{"formula": "S3YYb", "sg": "Cmcm", "xc": "r²SCAN", "Vzz(Y) [×10²¹ V/m²]": -6.01, "electric field gradient asymmetry η at the yttrium nucleus": 0.95}
{"formula": "InRuY4", "sg": "F-43m", "xc": "r²SCAN", "Vzz(Ru) [×10²¹ V/m²]": 6.74, "electric field gradient asymmetry η at the ruthenium nucleus": 0.00, "Ru quadrupolar coupling constant CQ (absolute value) [MHz]": 74.9, "Ru NQR frequency ν_NQR (highest line) [MHz]": 22.5, "Vzz(In) [×10²¹ V/m²]": 9.67, "electric field gradient asymmetry η at the indium nucleus": 0.00}
{"formula": "As4Ca2Ni3Ru", "sg": "P-4m2", "xc": "r²SCAN", "Vzz(Ca) [×10²¹ V/m²]": -0.29, "electric field gradient asymmetry η at the calcium nucleus": 0.59, "Ca quadrupolar coupling constant CQ (absolute value) [MHz]": 0.282, "Ca NQR frequency ν_NQR (highest line) [MHz]": 0.058, "Vzz(Ru) [×10²¹ V/m²]": -3.92, "electric field gradient asymmetry η at the ruthenium nucleus": 0.00}
{"formula": "Al7Ca3Ni2", "sg": "R-3m", "xc": "r²SCAN", "Vzz(Ni) [×10²¹ V/m²]": 0.73, "electric field gradient asymmetry η at the nickel nucleus": 0.00, "Ni quadrupolar coupling constant CQ (absolute value) [MHz]": 2.87, "Ni NQR frequency ν_NQR (highest line) [MHz]": 1.43}
{"formula": "RbTl2TaI8", "sg": "P2/m", "xc": "r2SCAN+rVV10", "Vzz(Ta) [×10²¹ V/m²]": -9.64, "electric field gradient asymmetry η at the tantalum nucleus": 0.08, "Ta quadrupolar coupling constant CQ (absolute value) [MHz]": 739, "Ta NQR frequency ν_NQR (highest line) [MHz]": 158}
{"formula": "Ac2CoO6Tl", "sg": "P4mm", "xc": "r2SCAN+U", "Vzz(Tl) [×10²¹ V/m²]": -0.65, "electric field gradient asymmetry η at the thallium nucleus": 0.00, "Vzz(Co) [×10²¹ V/m²]": 18.4, "electric field gradient asymmetry η at the cobalt nucleus": 0.00, "Co quadrupolar coupling constant CQ (absolute value) [MHz]": 187, "Co NQR frequency ν_NQR (highest line) [MHz]": 40.0}
{"formula": "AgNi2Pd8", "sg": "C2/m", "xc": "r²SCAN", "Vzz(Ni) [×10²¹ V/m²]": 2.62, "electric field gradient asymmetry η at the nickel nucleus": 0.78, "Ni quadrupolar coupling constant CQ (absolute value) [MHz]": 10.2, "Ni NQR frequency ν_NQR (highest line) [MHz]": 5.62, "Vzz(Ag) [×10²¹ V/m²]": 0.92, "electric field gradient asymmetry η at the silver nucleus": 0.62}
{"formula": "Fe3Pd12Zn", "sg": "P4/mmm", "xc": "r²SCAN", "Vzz(Zn) [×10²¹ V/m²]": 0.39, "electric field gradient asymmetry η at the zinc nucleus": 0.00, "Zn quadrupolar coupling constant CQ (absolute value) [MHz]": 1.16, "Zn NQR frequency ν_NQR (highest line) [MHz]": 0.349}
{"formula": "CoSiV6", "sg": "Pm-3", "xc": "r²SCAN", "Vzz(V) [×10²¹ V/m²]": 3.38, "electric field gradient asymmetry η at the vanadium nucleus": 0.76, "V quadrupolar coupling constant CQ (absolute value) [MHz]": 4.25, "V NQR frequency ν_NQR (highest line) [MHz]": 0.855, "Vzz(Co) [×10²¹ V/m²]": 0.79, "electric field gradient asymmetry η at the cobalt nucleus": 0.72}
{"formula": "Sr2IrAgN", "sg": "P4/mmm", "xc": "r²SCAN", "Vzz(Sr) [×10²¹ V/m²]": -9.26, "electric field gradient asymmetry η at the strontium nucleus": 0.26, "Sr quadrupolar coupling constant CQ (absolute value) [MHz]": 68.3, "Sr NQR frequency ν_NQR (highest line) [MHz]": 11.3, "Vzz(Ag) [×10²¹ V/m²]": -4.01, "electric field gradient asymmetry η at the silver nucleus": 0.00}
{"formula": "tungsten diphosphide", "sg": "Cmc2_1", "xc": "r²SCAN", "Vzz(W) [×10²¹ V/m²]": 15.1, "electric field gradient asymmetry η at the tungsten nucleus": 0.87}
{"formula": "K2Li2NpS4", "sg": "C2/m", "xc": "r²SCAN", "Vzz(K) [×10²¹ V/m²]": -0.65, "electric field gradient asymmetry η at the potassium nucleus": 0.02, "K quadrupolar coupling constant CQ (absolute value) [MHz]": 0.943, "K NQR frequency ν_NQR (highest line) [MHz]": 0.472, "Vzz(Li) [×10²¹ V/m²]": -0.036, "electric field gradient asymmetry η at the lithium nucleus": 0.96}
{"formula": "FeGa4RhSc2", "sg": "Amm2", "xc": "r²SCAN", "Vzz(Fe) [×10²¹ V/m²]": 4.14, "electric field gradient asymmetry η at the iron nucleus": 0.47, "Vzz(Rh) [×10²¹ V/m²]": 6.24, "electric field gradient asymmetry η at the rhodium nucleus": 0.25}
{"formula": "Al2CuGaHf3Rh2", "sg": "Amm2", "xc": "r²SCAN", "Vzz(Rh) [×10²¹ V/m²]": 15.0, "electric field gradient asymmetry η at the rhodium nucleus": 0.22, "Vzz(Cu) [×10²¹ V/m²]": 4.04, "electric field gradient asymmetry η at the copper nucleus": 0.19, "Cu quadrupolar coupling constant CQ (absolute value) [MHz]": 21.5, "Cu NQR frequency ν_NQR (highest line) [MHz]": 10.8}
{"formula": "Cl6Cs3NaRb2", "sg": "C2/m", "xc": "r2SCAN+rVV10", "Vzz(Rb) [×10²¹ V/m²]": 2.96, "electric field gradient asymmetry η at the rubidium nucleus": 0.11, "Rb quadrupolar coupling constant CQ (absolute value) [MHz]": 9.57, "Rb NQR frequency ν_NQR (highest line) [MHz]": 4.79, "Vzz(Na) [×10²¹ V/m²]": 0.17, "electric field gradient asymmetry η at the sodium nucleus": 0.50}
{"formula": "CuNi4Si", "sg": "C2/m", "xc": "r²SCAN", "Vzz(Cu) [×10²¹ V/m²]": 0.46, "electric field gradient asymmetry η at the copper nucleus": 0.58, "Cu quadrupolar coupling constant CQ (absolute value) [MHz]": 2.46, "Cu NQR frequency ν_NQR (highest line) [MHz]": 1.29, "Vzz(Si) [×10²¹ V/m²]": -2.30, "electric field gradient asymmetry η at the silicon nucleus": 0.70}
{"formula": "Ag3Ga8InSe14", "sg": "Cm", "xc": "r2SCAN+rVV10", "Vzz(In) [×10²¹ V/m²]": -4.12, "electric field gradient asymmetry η at the indium nucleus": 0.83, "In quadrupolar coupling constant CQ (absolute value) [MHz]": 76.8, "In NQR frequency ν_NQR (highest line) [MHz]": 12.1}
{"formula": "AsPd2SbSr", "sg": "P4/nmm", "xc": "r²SCAN", "Vzz(Sr) [×10²¹ V/m²]": -0.33, "electric field gradient asymmetry η at the strontium nucleus": 0.00, "Sr quadrupolar coupling constant CQ (absolute value) [MHz]": 2.45, "Sr NQR frequency ν_NQR (highest line) [MHz]": 0.409, "Vzz(Sb) [×10²¹ V/m²]": 5.19, "electric field gradient asymmetry η at the antimony nucleus": 0.00}
{"formula": "Br2Cl2CrCs2", "sg": "Cmce", "xc": "r2SCAN+U+rVV10", "Vzz(Cs) [×10²¹ V/m²]": 1.14, "electric field gradient asymmetry η at the cesium nucleus": 0.02, "Cs quadrupolar coupling constant CQ (absolute value) [MHz]": 0.094, "Cs NQR frequency ν_NQR (highest line) [MHz]": 0.020, "Vzz(Cr) [×10²¹ V/m²]": -4.13, "electric field gradient asymmetry η at the chromium nucleus": 0.05}
{"formula": "Mo14VZr", "sg": "Cmmm", "xc": "r²SCAN", "Vzz(Zr) [×10²¹ V/m²]": -0.66, "electric field gradient asymmetry η at the zirconium nucleus": 0.25, "Zr quadrupolar coupling constant CQ (absolute value) [MHz]": 2.82, "Zr NQR frequency ν_NQR (highest line) [MHz]": 0.837, "Vzz(V) [×10²¹ V/m²]": -0.71, "electric field gradient asymmetry η at the vanadium nucleus": 0.97}
{"formula": "Cu2MgPt", "sg": "I-4m2", "xc": "r²SCAN", "Vzz(Mg) [×10²¹ V/m²]": -0.64, "electric field gradient asymmetry η at the magnesium nucleus": 0.00, "Mg quadrupolar coupling constant CQ (absolute value) [MHz]": 3.08, "Mg NQR frequency ν_NQR (highest line) [MHz]": 0.924}
{"formula": "AgCdF6Fe", "sg": "P4_2nm", "xc": "r2SCAN+U", "Vzz(Ag) [×10²¹ V/m²]": -3.09, "electric field gradient asymmetry η at the silver nucleus": 0.75, "Vzz(Cd) [×10²¹ V/m²]": 3.09, "electric field gradient asymmetry η at the cadmium nucleus": 0.19, "Vzz(Fe) [×10²¹ V/m²]": 1.52, "electric field gradient asymmetry η at the iron nucleus": 0.17}
{"formula": "Ga2GeSr2", "sg": "C2/m", "xc": "r²SCAN", "Vzz(Ge) [×10²¹ V/m²]": -6.42, "electric field gradient asymmetry η at the germanium nucleus": 0.01, "Ge quadrupolar coupling constant CQ (absolute value) [MHz]": 30.4, "Ge NQR frequency ν_NQR (highest line) [MHz]": 5.07}
{"formula": "BiCr2Pd9", "sg": "P4/mmm", "xc": "r²SCAN", "Vzz(Bi) [×10²¹ V/m²]": 3.96, "electric field gradient asymmetry η at the bismuth nucleus": 0.00, "Bi quadrupolar coupling constant CQ (absolute value) [MHz]": 40.4, "Bi NQR frequency ν_NQR (highest line) [MHz]": 6.73}
{"formula": "Mn2GeO4", "sg": "Imma", "xc": "r2SCAN+U", "Vzz(Ge) [×10²¹ V/m²]": 7.20, "electric field gradient asymmetry η at the germanium nucleus": 0.04, "Ge quadrupolar coupling constant CQ (absolute value) [MHz]": 34.1, "Ge NQR frequency ν_NQR (highest line) [MHz]": 5.69}
{"formula": "HfZr5", "sg": "P-62m", "xc": "r²SCAN", "Vzz(Hf) [×10²¹ V/m²]": 7.44, "electric field gradient asymmetry η at the hafnium nucleus": 0.00, "Hf quadrupolar coupling constant CQ (absolute value) [MHz]": 606, "Hf NQR frequency ν_NQR (highest line) [MHz]": 130}
{"formula": "AuBiCl6K2", "sg": "P1", "xc": "r2SCAN+rVV10", "Vzz(Bi) [×10²¹ V/m²]": -6.72, "electric field gradient asymmetry η at the bismuth nucleus": 0.58, "Bi quadrupolar coupling constant CQ (absolute value) [MHz]": 68.6, "Bi NQR frequency ν_NQR (highest line) [MHz]": 11.1}
{"formula": "Ba5Mg4In4", "sg": "I4/m", "xc": "r²SCAN", "Vzz(Mg) [×10²¹ V/m²]": 0.94, "electric field gradient asymmetry η at the magnesium nucleus": 0.09, "Mg quadrupolar coupling constant CQ (absolute value) [MHz]": 4.54, "Mg NQR frequency ν_NQR (highest line) [MHz]": 1.36, "Vzz(In) [×10²¹ V/m²]": 5.59, "electric field gradient asymmetry η at the indium nucleus": 0.12}
{"formula": "Au2EuLa", "sg": "P2_1/m", "xc": "r²SCAN", "Vzz(La) [×10²¹ V/m²]": 7.26, "electric field gradient asymmetry η at the lanthanum nucleus": 0.22, "La quadrupolar coupling constant CQ (absolute value) [MHz]": 36.2, "La NQR frequency ν_NQR (highest line) [MHz]": 7.71, "Vzz(Eu) [×10²¹ V/m²]": 7.37, "electric field gradient asymmetry η at the europium nucleus": 0.74}
{"formula": "LaMgO6RuSr", "sg": "Pc", "xc": "r²SCAN", "Vzz(Sr) [×10²¹ V/m²]": -4.05, "electric field gradient asymmetry η at the strontium nucleus": 0.53, "Sr quadrupolar coupling constant CQ (absolute value) [MHz]": 29.9, "Sr NQR frequency ν_NQR (highest line) [MHz]": 4.87, "Vzz(La) [×10²¹ V/m²]": -9.59, "electric field gradient asymmetry η at the lanthanum nucleus": 0.46}
{"formula": "ErRh3Si2", "sg": "P6/mmm", "xc": "r²SCAN", "Vzz(Rh) [×10²¹ V/m²]": 5.15, "electric field gradient asymmetry η at the rhodium nucleus": 0.02, "Vzz(Si) [×10²¹ V/m²]": -4.18, "electric field gradient asymmetry η at the silicon nucleus": 0.00}
{"formula": "MgO6ReYb2", "sg": "P2_1/c", "xc": "r²SCAN", "Vzz(Mg) [×10²¹ V/m²]": -0.25, "electric field gradient asymmetry η at the magnesium nucleus": 0.78, "Mg quadrupolar coupling constant CQ (absolute value) [MHz]": 1.22, "Mg NQR frequency ν_NQR (highest line) [MHz]": 0.335, "Vzz(Re) [×10²¹ V/m²]": 5.78, "electric field gradient asymmetry η at the rhenium nucleus": 0.35}